Within DFT (LDA), Bi at the Se position (Bi_Se) in a sheet of Mo2SSeTe2 (sublattice concentration 1/6) (remark: doubtful) is found to have a work function of 5.21 eV.
intermetallic TiIrZnGa(110) surface (space group F-43m, #216) (d_slab = 10.8 Å) was studied in DFT-HSE06, where its work function equals 4.56 eV.
Within DFT-r2SCAN, intermetallic VW(111) surface (space group Fd-3m, #227) (d_slab = 14.1 Å) is found to have a work function of 3.89 eV.
Within DFT-PBEsol, intermetallic Ra2Sn(111) surface (space group Fm-3m, #225) (d_slab = 19.6 Å) is found to have a work function of 2.05 eV.
Within BLYP, intermetallic Mg3PtAu2(110) surface (space group P4/mmm, #123) (d_slab = 11.2 Å) is found to have a work function of 3.49 eV.
Within DFT-r2SCAN, intermetallic MoMn2Al(110) surface (space group Fm-3m, #225) (d_slab = 6.2 Å) (remark: doubtful) is found to have a work function of 4.52 eV.
Within DFT (LDA), Y2PTe(11-20) surface (space group P63/mmc, #194) (d_slab = 6.1 Å) is found to have a work function of 3.69 eV.
Within DFT-r2SCAN, the (10-10) surface plane of strontium lanthanum telluride Sr2LaTe3 (space group P-3m1, #164) (d_slab = 11.9 Å) is found to have a work function of 3.24 eV.
intermetallic MnNi2Ga3(110) surface (space group P4/mmm, #123) (d_slab = 7.7 Å) was studied in DFT-HSE06, where its work function equals 4.64 eV.
intermetallic MnAl5(10-10) surface (space group P-62m, #189) (d_slab = 12.1 Å) was studied in DFT-PBEsol, where its work function equals 3.81 eV.
A film with its surfaces parallel to the (110) planes of intermetallic La5AgZn4 (≈8 Å thick, Ag → Au substitution at the outermost Ag sites) was studied in DFT-PBEsol, where its work function equals 3.17 eV.
Within DFT-r2SCAN, a film with its surfaces parallel to the (100) planes of intermetallic TaWAu (≈8 Å thick, Au → Pt substitution at the outermost Au sites) is found to have a work function of 4.28 eV.
Within DFT-HSE06, the (100) surface of YTi2Ir2 (space group I4/mmm) (8.4 Å film) is found to have a work function of 3.58 eV.
intermetallic Ta2Nb5(10-11) surface (space group R-3m, #166) (d_slab = 7.9 Å) was studied in DFT-PBEsol, where its work function equals 3.88 eV.
intermetallic CaLaZnIn(110) surface (space group F-43m, #216) (d_slab = 10.7 Å) was studied in HISS, where its work function equals 3.41 eV.
Within HSEsol+SOC, a (100) film of TaWMo (about 13 Å thick, with Nb for the outermost Mo) is found to have a work function of 4.18 eV.
intermetallic Pt2Pd2Sn(100) surface (space group C2/m, #12) (d_slab = 9.4 Å) was studied in DFT-PBEsol, where its work function equals 4.90 eV.
intermetallic Ag2Cu3(110) surface (space group P4/mmm, #123) (d_slab = 7.9 Å) was studied in r2SCAN+SOC, where its work function equals 4.38 eV.
Within r2SCAN+D3(BJ)-ATM, the (10-10) surface of Mg3RhCu2 (space group P-3m1) (7.6 Å film) is found to have a work function of 3.81 eV.
intermetallic Fe2Co3Ga(10-10) surface (space group P-3m1, #164) (d_slab = 6.9 Å) was studied in DFT-r2SCAN, where its work function equals 4.43 eV.
intermetallic V4CrMn(110) surface (space group P4/mmm, #123) (d_slab = 6.1 Å) was studied in HSE12s, where its work function equals 4.85 eV.
The (111) surface of Ti2Co6B (space group Fm-3m) (8.4 Å film) was studied in DFT-PBEsol, where its work function equals 5.21 eV.
Within optB88-vdW, intermetallic Ta2WMo2(010) surface (space group Fmm2, #42) (d_slab = 9.1 Å) is found to have a work function of 4.92 eV.
A (10-10) film of CsVMo2O8 (about 15 Å thick, with Cr for the outermost Mo) was studied in DFT-PBEsol, where its work function equals 4.97 eV.